Computed values

Formula & Symmetry & Method & κ_lat along the a axis at room temperature from the phonon Boltzmann equation in r2SCAN [W m⁻¹ K⁻¹] & κL along b at room temperature (r2SCAN, phonon BTE) [W m⁻¹ K⁻¹] & r2SCAN BTE lattice thermal conductivity along c at room temperature [W m⁻¹ K⁻¹] & Λ at κ_cum/κL = 0.5 (r2SCAN phonon BTE, 300 K) [nm] & Average lattice thermal conductivity κL at room temperature without isotope scattering (Boltzmann transport equation, r2SCAN) [W m⁻¹ K⁻¹] & τ_4ph⁻¹/τ_tot⁻¹ for heat-carrying modes (r2SCAN-BTE, T = 300 K) [%] \\
\hline
LuCuO2 & P63/mmc & r2SCAN & 19.88 & 19.88 & 21.40 & 175.7 & 20.61 & 12.6 \\
Na5TaO5 & C2/c & r2SCAN & 3.45 & 2.64 & 2.93 & 20.4 & 3.07 & 7.3 \\
DyZnAsO & P4/nmm & r2SCAN & 7.31 & 7.31 & 2.69 & 17.7 & 5.81 & 8.0 \\
PS2 & P21 & r2SCAN+rVV10 & 1.59 & 0.97 & 1.63 & 18.1 & 1.49 & 9.0 \\